DFT results

When NbSi (P213) is calculated with WC, the electronic density of states near the Fermi level (within about 0.2 eV) is 0.510 states/eV per atom.

When MnFe2Rh (I4/mmm) is calculated with DFT-r2SCAN (remark: doubtful: it relaxed to a cell whose proportions differ from the given one's by over 8%), the net spin moment is 2.52 μB per atom.

We ran DFT-PBEsol on GePt3Si2TiZr2 (Imm2) and found that its mean electronic dielectric constant ε_∞ is 17.30 and its directionally averaged long-wavelength refractive index is 4.160.

We ran rVV10 on Ga3Se2Te (Cm) (+1% (001) biaxial strain) and found that its elastic strain energy is 1.046 meV/atom and its mean in-plane stress (negative in compression) is 0.584 GPa.

When AlCuTi (Immm) (at the lattice parameters of TiAuAl) is calculated with DFT-HSE06, the electronic density of states near the Fermi level (within about 0.2 eV) is 0.663 states/eV per atom.

We ran N12 on Cu2K2S4Th (C2/m) and found that its lowest Γ-point phonon frequency excluding acoustic modes (imaginary reported as negative) is 65.49 1/cm.

When BaCaZnMg (F-43m) is calculated with DFT-PBEsol, the cell volume per atom is 31.0 A^3/atom.

We ran MS-PBEl on Ga3AlSbAs3 (Pm) and found that its cell volume per atom is 24.6 A^3/atom.

We ran DFT-HSE06 on IrPt2V3 (C2/m) and found that its electronic density of states near the Fermi level (within about 0.2 eV) is 0.539 states/eV per atom.

We ran WC on F3Pb (Fm-3m) and found that its cell volume per atom is 22.3 A^3/atom.

We ran PET-MAD-S 1.6 (machine-learned potential) on Ra2AuInO4 (P4/mmm) (+1.5% biaxial strain in the (110) plane) and found that its elastic strain energy is 4.024 meV/atom and its mean in-plane stress (negative in compression) is 2.206 GPa.

We ran DFT-PBEsol on BaINSr (P-6m2) and found that its stiffness matrix element C33 is 83.94 GPa, its stiffness matrix element C44 is 22.53 GPa, its VRH Poisson's ratio is 0.278, its longitudinal acoustic velocity (polycrystalline average) is 3.693 km s⁻¹, its polycrystalline shear wave velocity is 2.047 km s⁻¹ and its elastic Debye temperature θ_D is 222.9 K.

When MgCu2GeTe4 (I-42m) is calculated with N12, the calculated band gap is 0.21 eV.

We ran DFT-HSE06 on MoPt2Zn (P4/mmm) (remark: without LO-TO splitting) and found that its highest-frequency Γ mode without LO–TO splitting is 232 1/cm.

We ran DFT-HSE06 on CaNi2Y (P4/mmm) (at the lattice parameters of CaYPt2) and found that its calculated band gap is 0.00 eV.

When O4SnSr2 (Cmce) is calculated with rigid-ion Morse (force field), the cell volume per atom is 15.0 A^3/atom.

When τ-AlMn (P4/mmm) (-2.4% equibiaxial strain in (110), other strain components zero) is calculated with DFT-PBEsol, the electronic density of states near the Fermi level (within about 0.2 eV) is 0.545 states/eV per atom, the avg. Fermi velocity v_F is 4.622 10⁵ m/s, the spin polarization near the Fermi level is -38.78 %, the largest atomic spin magnetic moment is 2.189 μB, the elastic strain energy is 15.97 meV/atom and the mean in-plane stress (negative in compression) is -8.534 GPa. In the lab, unstrained AlMn (τ, P4/mmm) shows an ordered moment of 1.94 μB (for Mn).

When CuScSn (P63mc) is calculated with r2SCAN-L, the cell volume per atom is 19.2 A^3/atom.

When N4TaTi2Zr (I4/mmm) is calculated with DFT-HSE06, the calculated band gap is 0.00 eV.

When Ba2HfSe4 (I4/mmm) (+1% (001) biaxial strain) is calculated with PET-OMAD-S+D3(BJ) (machine-learned potential) (remark: without LO-TO splitting), the highest-frequency Γ mode without LO–TO splitting is 244 1/cm.

When AgAuNa2Te2 (P-6m2) is calculated with N12, the cell volume per atom is 26.4 A^3/atom.

When Ag3AlGa2O6 (C2/m) is calculated with TASK, the electron band mass is 0.44 m_e.

When N (P63/mmc) is calculated with r2SCAN+D3(BJ) (remark: doubtful: two programs disagree under rVV10), the cell volume per atom is 22.3 A^3/atom.

We ran DFT-HSE06 on CNZr4 (Cmmm) (+2% equibiaxial strain in (010), other strain components zero) and found that its electronic density of states near the Fermi level (within about 0.2 eV) is 0.426 states/eV per atom, its elastic strain energy is 17.88 meV/atom and its mean in-plane stress (negative in compression) is 8.299 GPa.

When B2 CoGa (Pm-3m) is calculated with DFT-PBEsol, the bulk modulus B_0 is 202 GPa.

When LaAgCdP2 (P3m1) is calculated with HSEsol, the calculated band gap is 1.11 eV.

When Ca4AsPF2 (Pmm2) is calculated with DFT-r2SCAN, the cell volume per atom is 21.7 A^3/atom.

We ran r2SCAN+D3(BJ) on ordered Zr0.25Ti0.75Te2 (R-3m) and found that its cell volume per atom is 29.0 A^3/atom.

We ran DFT-PBEsol on Ir3Na3S5Se (Cm) (remark: doubtful) and found that its electron band mass is 0.34 m_e.

When Cl6CsLaNa2 (R3) is calculated with PET-OMat-S (machine-learned potential), the lowest Γ-point phonon frequency excluding acoustic modes (imaginary reported as negative) is 41.10 1/cm.

We ran DFT-PBEsol on Al2Rh3Y (P6/mmm) (remark: without LO-TO splitting) and found that its highest-frequency Γ mode without LO–TO splitting is 423 1/cm.

When rutile O2V (at a pressure of 5 GPa) is calculated with r2SCAN+SOC, the net spin moment is 0.33 μB per atom.